Compound	System	Functional	Remark	Result
bare Si(100), with buckled dimers (p(2×2))	surface Si atom (bonded to 3 Si, and to C of the adsorbate; 0.2 Å below the adsorbate-free surface's top heavy atom) beside reacted AlMeCl2 (split into AlCl2 (on Si) and CH3 (on Si)), coverage 0.85 per nm²	PBEsol ΔSCF on r2SCAN+rVV10 geometries	its lab check passed, but had no case like this; other products may be lower	Si 2p3/2 BE (vs. E_vac of the adsorbate-free surface, one-point calibration to experiment) 104.55 eV; silicon 2p3/2 core-electron binding energy shift (ΔCEBE) from the same level in the substrate 0.21 eV
(2×2)-O_fcc/Ir(111) at θ_O = 0.25	Si atom (in C3H9Si; bonded to 3 C, and to O of the surface) of reacted SiHMe3 (split into C3H9Si (on O) and H (on O)), coverage 0.98 × 10¹⁴ cm⁻²	PBEsol ΔSCF on r2SCAN+rVV10 geometries	its lab check passed, but had no case like this; other products may be lower	silicon 2p3/2 electron binding energy below the Fermi level after calibration against a single experimental peak 100.72 eV
amorphous SiO2 with 4.1 OH per nm²	Si atom (in C2H6Si; bonded to 2 C, and to 2 O of the surface) of the adsorbed product of the step O-H* + O-SiMe2(NMe2)* → (O)2SiMe2* + HNMe2 (earlier: SiMe2(NMe2)2 binds at O-H and loses NMe2 as HNMe2), coverage 0.69 per nm²	HSE06 ΔSCF on r2SCAN+rVV10 geometries	its lab check passed, but had no case like this; one small patch, and a learned potential made the glass; the surface is metastable, as it has a lower form; the product may have lower forms	Si 2p3/2 BE (vs. E_vac of the adsorbate-free surface, one-point calibration to experiment) 107.70 eV; silicon 2p3/2 core-electron binding energy shift (ΔCEBE) from the same level in the substrate -1.21 eV
bare (010) surface of NiSi (space group Pnma, b < a and b < c)	surface Si atom (bonded to 4 Ni and Si, and to O of the adsorbate; 0.1 Å below the adsorbate-free surface's top heavy atom; one of 2 alike) beside intact adsorbed hexafluoroacetylacetone (enol), coverage 0.89 × 10¹⁴ cm⁻²	PBEsol ΔSCF on r2SCAN+rVV10 geometries	its lab check passed, but had no case like this; the thin slab distorts; the surface is metastable, as it has a lower form	silicon 2p3/2 electron binding energy below the Fermi level after calibration against a single experimental peak 100.18 eV; silicon 2p3/2 core-electron binding energy shift (ΔCEBE) from the same level in the substrate 0.42 eV
amorphous Al2O3 with 7.2 OH per nm²	Si atom (bonded to O and 3 C) of intact adsorbed SiMe3(OEt), coverage 0.90 per nm²	PBEsol ΔSCF on r2SCAN+rVV10 geometries	its lab check passed, but had no case like this; one small patch, and a learned potential made the glass; the surface is metastable, as it has a lower form	Si 2p3/2 BE (vs. E_vac of the adsorbate-free surface, one-point calibration to experiment) 106.66 eV
pristine Co(0001)	Si atom (in Cl2Si; bonded to 2 Cl, and to 2 Co of the surface) of reacted SiCl4 (split into Cl2Si (on Co) and 2 × Cl (on Co)), coverage 1.19 × 10¹⁴ cm⁻²	r2SCAN ΔSCF on r2SCAN+rVV10 geometries	its lab check passed, but had no case like this; other products may be lower	silicon 2p3/2 electron binding energy below the Fermi level after calibration against a single experimental peak 100.44 eV
bare W(110)	Si atom (in SiH2; bonded to 2 H, and to 3 W of the surface) of the adsorbed product of the step SiH4 → SiH3* + H*, coverage 0.88 per nm²	RPBE ΔSCF on r2SCAN+rVV10 geometries	its lab check passed, but had no case like this; the product may have lower forms	silicon 2p3/2 electron binding energy below the Fermi level after calibration against a single experimental peak 99.72 eV
clean β-Si3N4(0001) slab	surface Si atom (bonded to H and 3 N; 0.2 Å below the adsorbate-free surface's top heavy atom; one of 2 alike) beside reacted SiH4 (split into SiH3 (on N and Si) and H (on Si)), coverage 0.67 × 10¹⁴ cm⁻²	PBEsol ΔSCF on r2SCAN+rVV10 geometries	its lab check passed, but had no case like this; the surface is metastable, as it has a lower form; other products may be lower	Si 2p3/2 BE (vs. E_vac of the adsorbate-free surface, one-point calibration to experiment) 107.14 eV; silicon 2p3/2 core-electron binding energy shift (ΔCEBE) from the same level in the substrate 0.41 eV
bare Mo(110)	Si atom (in SiH; bonded to H, and to 3 Mo of the surface) of reacted SiH2Cl2 (split into SiH2 (on Mo) and 2 × Cl (on Mo)), coverage 0.89 per nm²	r2SCAN ΔSCF on r2SCAN+rVV10 geometries	its lab check passed, but had no case like this; other products may be lower	silicon 2p3/2 electron binding energy below the Fermi level after calibration against a single experimental peak 98.99 eV
adsorbate-free (111) surface of CoSi2 with Si/Co/Si as its top three atomic layers	surface Si atom (bonded to 3 Co and Si, and to Cl and Mo of the adsorbate; 0.1 Å above the adsorbate-free surface's top heavy atom) beside reacted MoCl5 (split into Cl3Mo (on Co and Si), Cl (on Co and Si) and Cl (on Si)), coverage 0.91 × 10¹⁴ cm⁻²	r2SCAN ΔSCF on r2SCAN+rVV10 geometries	its lab check passed, but had no case like this; other products may be lower	silicon 2p3/2 electron binding energy below the Fermi level after calibration against a single experimental peak 99.75 eV; silicon 2p3/2 core-electron binding energy shift (ΔCEBE) from the same level in the substrate 0.36 eV; Si 2p3/2 core-level shift excluding final-state screening, relative to the same line of the substrate 0.33 eV; final-state component of the Si 2p3/2 CLS (referenced to the substrate line) 0.03 eV
H:Si0.5Ge0.5(100)-(2×1) with both atoms of every dimer singly H-terminated	surface Si atom (bonded to Si and 2 Ge, and to O of the adsorbate; level with the adsorbate-free surface's top heavy atom) beside reacted MeCHO (turned into C2H5O (with H from the slab, on Si)), coverage 0.82 × 10¹⁴ cm⁻²	HSE06 ΔSCF on r2SCAN+rVV10 geometries	one random arrangement of the alloy; other products may be lower	Si 2p3/2 BE (vs. E_vac of the adsorbate-free surface, one-point calibration to experiment) 104.76 eV; silicon 2p3/2 core-electron binding energy shift (ΔCEBE) from the same level in the substrate 0.76 eV
clean RuAl(110)	Si atom (bonded to 3 H and N) of intact adsorbed SiH3(NiPr2), coverage 1.00 × 10¹⁴ cm⁻²	PBEsol ΔSCF on r2SCAN+rVV10 geometries	its lab check passed, but had no case like this; at best metastable, as a reacted form is lower; the hole is probably overscreened in this small cell; a charge-transfer final state, so the main line may lie higher	silicon 2p3/2 electron binding energy below the Fermi level after calibration against a single experimental peak 101.03 eV